Calculated properties

Q: What does r2SCAN give for the Mo-Pd-Cu compound MoPd$_{2}$Cu (space group P4/mmm, tetragonal)?
A: The absorption of a small sphere in water (400 to 700 nm) is 9.8 μm²/μm³ and the absorption of a small sphere in water (700 to 1350 nm) is 4.1 μm²/μm³.